- LaMgSn₂ [I4̄2m, No. 121], electrons: HSE06+SOC peak thermoelectric power factor per relaxation time at room temperature 0.10 ×10¹⁰ W/(m K² s), peak thermoelectric power factor per relaxation time at 600 K 0.0061 ×10¹⁰ W/(m K² s)
- MgGeO₃ [P2₁/m, No. 11], 600 K: r2SCAN+rVV10 lattice thermal conductivity 9.1 W m⁻¹ K⁻¹, isotopically pure lattice thermal conductivity 9.2 W m⁻¹ K⁻¹, lattice thermal conductivity at a grain size of 100 nm 7.4 W m⁻¹ K⁻¹, phononic thermal diffusivity 2.9 mm²/s, constant-volume volumetric heat capacity ρc_v 3.15 MJ/(m³ K), anharmonic phonon line width in % of frequency (heat-capacity-weighted average) 2.8